Computed values

HfTiPdCu (P4mm) by mBEEF → calculated Eg 0.00 eV
ZnAl2GeN4 (I-42m) by r2SCAN → calculated Eg 3.38 eV
La2Ni2I (P-6m2) by PBEsol+DMFT → calculated Eg 0.00 eV
CaY2Cu2Au (I4mm) by optB86b-vdW → calculated Eg 0.00 eV
AlTaO4 (F-43m), in the unit cell of AlVO4 by PBEsol → calculated Eg 5.16 eV
RbBaBO3 (C2/m) by HSE06 → calculated Eg 4.90 eV
Sc2GaAl3N6 (P3m1) by PBEsol → calculated Eg 1.01 eV
In2Al2PAs3 (Fmm2) by DD-RSH-CAM → calculated Eg 1.72 eV
In3Al3P2Sb4 (P3m1), P = 1.5 GPa by LDA → calculated Eg 0.00 eV
TaPtAl (F-43m) by HSE06 → calculated Eg 1.20 eV
Mn2Fe2Ni (I4mm) by PBEsol+DMFT → calculated Eg 0.00 eV
NiCuZnAl (Cmm2) by HSE06 → calculated Eg 0.00 eV
Na2Se (Fdd2) by HSE06 → calculated Eg 2.52 eV
ZrHfSe4 (C2/m) by HSE06 → calculated Eg 1.05 eV
ScAgCuSn (F-43m) by HSE06 → calculated Eg 0.00 eV
CsOsF6 (R-3m) by HSE06 → calculated Eg 3.71 eV
RhNbO4 (Cmmm) by LDA → calculated Eg 0.00 eV
InSbSe3 (Cmc21), under uniaxial strain of -1.5% in the [100] direction by HSE06+D3(BJ) → calculated Eg 0.81 eV; vs experiment: unstrained InSbSe3 (α, orthorhombic): band gap = 1.1 eV
NaY2AgSe4 (P2/m), P = 4 GPa by LDA → calculated Eg 1.30 eV
Hf4PtCu (P4/mmm) by r2SCAN → calculated Eg 0.00 eV
Ba2SrCa7Mg2 (I4mm) by HSEsol+SOC → calculated Eg 0.00 eV
Hf2WS3Se3 (P3m1) by rVV10 → calculated Eg 0.00 eV
Bi2CrAlO6 (R3), in the unit cell of Bi2CrGaO6 by PBEsol → calculated Eg 1.15 eV
rock-salt BaO, -0.5% biaxial strain parallel to (110) by AK13 → calculated Eg 3.47 eV; vs experiment: unstrained BaO (rocksalt, Fm-3m): band gap = 4.0 eV
SnPbSi2O8 (Cmmm) by PBEsol → calculated Eg 0.93 eV
Pb4MgS3Se2 (I4mm), in the unit cell of Pb4CdS3Se2 by PBEsol → calculated Eg 0.54 eV
TaMoRu4Rh2 (P4/mmm) by LDA → calculated Eg 0.00 eV
YZr2Au (P4mm) by HSE06 → calculated Eg 0.00 eV
CaNi3B (P4mm) by LDA (VWN) → calculated Eg 0.00 eV
Cs2PoBrCl5 (I4mm), +3% biaxial strain parallel to (100) by LDA (VWN) → calculated Eg 3.06 eV
BaPbHf2O6 (Cm) by HSE06 → calculated Eg 4.13 eV
Ni3Al (Fm-3m) by PBEsol+SOC → calculated Eg 0.00 eV; vs experiment: Ni3Al (phase not stated): band gap = 0 eV (metallic, no gap)